First-principles data

| compound | space group | case | method | result |
|---|---|---|---|---|
| demicheleite-(Cl) (bismuth sulfochloride) | - | T = 300 K | r2SCAN+rVV10 | median speed of heat-carrying phonons along the lowest-κ direction 1.1 km s⁻¹; median τ of heat-carrying phonons along the direction of lowest κ 20 ps |
| K<sub>2</sub>MnS<sub>2</sub> | Ibam | T = 300 K | r2SCAN+rVV10 | κ-weighted median phonon group velocity for transport along the most conductive direction 1.9 km s⁻¹; median heat-carrier lifetime in the most thermally conductive direction 4.5 ps |
| Mo2Se3S | P-6m2 | at 600 K | r2SCAN+rVV10 | κ-weighted median phonon group velocity for transport along the most conductive direction 2.7 km s⁻¹; median heat-carrier lifetime in the most thermally conductive direction 16 ps |
| Y<sub>2</sub>BiO<sub>2</sub> | I4/mmm | T = 300 K | r2SCAN | κ-weighted median phonon group velocity for transport along the most conductive direction 2.0 km s⁻¹; median heat-carrier lifetime in the most thermally conductive direction 1.9 ps |
| Rb<sub>6</sub>O<sub>2</sub>Se | P31m | T = 300 K | r2SCAN+rVV10 | median speed of heat-carrying phonons along the lowest-κ direction 0.96 km s⁻¹; median τ of heat-carrying phonons along the direction of lowest κ 8.4 ps |
| calcium oxide | P6<sub>3</sub>/mmc | T = 600 K | r2SCAN | median speed of heat-carrying phonons along the lowest-κ direction 2.9 km s⁻¹; median τ of heat-carrying phonons along the direction of lowest κ 6.6 ps |
| beta-titanium tribromide | - | T = 300 K | r2SCAN+U+rVV10 | median speed of heat-carrying phonons along the lowest-κ direction 0.94 km s⁻¹; median τ of heat-carrying phonons along the direction of lowest κ 11 ps |
| BaGeSi<sub>3</sub>O<sub>9</sub> | P-6c2 | T = 300 K | r2SCAN | median speed of heat-carrying phonons along the lowest-κ direction 2.1 km s⁻¹; median τ of heat-carrying phonons along the direction of lowest κ 11 ps |
| Bi<sub>2</sub>OS<sub>2</sub> | Cmc2<sub>1</sub> | T = 300 K | r2SCAN | median speed of heat-carrying phonons along the lowest-κ direction 1.4 km s⁻¹; median τ of heat-carrying phonons along the direction of lowest κ 13 ps |
| Sr<sub>2</sub>AlO<sub>3</sub>F | P4/nmm | T = 600 K | r2SCAN | κ-weighted median phonon group velocity for transport along the most conductive direction 2.8 km s⁻¹; median heat-carrier lifetime in the most thermally conductive direction 1.5 ps |
| KV<sub>5</sub>Se<sub>8</sub> | Cm | T = 600 K | r2SCAN | median speed of heat-carrying phonons along the lowest-κ direction 1.5 km s⁻¹; median τ of heat-carrying phonons along the direction of lowest κ 5.9 ps |
| NiPdS<sub>4</sub> | C2/c | T = 300 K | r2SCAN+rVV10 | κ-weighted median phonon group velocity for transport along the most conductive direction 3.1 km s⁻¹; median heat-carrier lifetime in the most thermally conductive direction 9.1 ps |
| Rb<sub>5</sub>LiNiSi<sub>2</sub>O<sub>8</sub> | C2/c | T = 300 K | r2SCAN+U | median speed of heat-carrying phonons along the lowest-κ direction 1.3 km s⁻¹; median τ of heat-carrying phonons along the direction of lowest κ 3.2 ps |
| GaSiAsSe | P3m1 | T = 300 K | r2SCAN+rVV10 | κ-weighted median phonon group velocity for transport along the most conductive direction 2.2 km s⁻¹; median heat-carrier lifetime in the most thermally conductive direction 46 ps |
| W3MoS8 | P-6m2 | at 600 K | r2SCAN+rVV10 | median speed of heat-carrying phonons along the lowest-κ direction 1.5 km s⁻¹; median τ of heat-carrying phonons along the direction of lowest κ 120 ps |
| BaY2Te4 | Pnma | at 300 K | r2SCAN+rVV10 | κ-weighted median phonon group velocity for transport along the most conductive direction 1.1 km s⁻¹; median heat-carrier lifetime in the most thermally conductive direction 11 ps |
| BaSm<sub>2</sub>O<sub>4</sub> | Pnma | T = 300 K | r2SCAN | median speed of heat-carrying phonons along the lowest-κ direction 1.9 km s⁻¹; median τ of heat-carrying phonons along the direction of lowest κ 18 ps |
| gallium(II) sulfide | R-3m | T = 600 K | r2SCAN+rVV10 | median speed of heat-carrying phonons along the lowest-κ direction 1.6 km s⁻¹; median τ of heat-carrying phonons along the direction of lowest κ 44 ps |
| TiP<sub>2</sub>S<sub>6</sub> | Fdd2 | T = 600 K | r2SCAN | κ-weighted median phonon group velocity for transport along the most conductive direction 2.3 km s⁻¹; median heat-carrier lifetime in the most thermally conductive direction 7.3 ps |
| Ag<sub>2</sub>F<sub>5</sub> | P-1 | T = 300 K | r2SCAN | median speed of heat-carrying phonons along the lowest-κ direction 0.90 km s⁻¹; median τ of heat-carrying phonons along the direction of lowest κ 2.6 ps |
| diindium pentatelluride(I) | Cc | T = 300 K | r2SCAN+rVV10 | median speed of heat-carrying phonons along the lowest-κ direction 0.80 km s⁻¹; median τ of heat-carrying phonons along the direction of lowest κ 36 ps |
| NaLiNb2Se4 | P-3m1 | at 600 K | r2SCAN | median speed of heat-carrying phonons along the lowest-κ direction 0.99 km s⁻¹; median τ of heat-carrying phonons along the direction of lowest κ 4.8 ps |
| SrSnSe<sub>3</sub> | Pnma | T = 600 K | r2SCAN+rVV10 | median speed of heat-carrying phonons along the lowest-κ direction 1.6 km s⁻¹; median τ of heat-carrying phonons along the direction of lowest κ 5.2 ps |
| Ba<sub>2</sub>CrS<sub>3</sub> | Pnma | T = 300 K | r2SCAN+rVV10 | median speed of heat-carrying phonons along the lowest-κ direction 1.6 km s⁻¹; median τ of heat-carrying phonons along the direction of lowest κ 16 ps |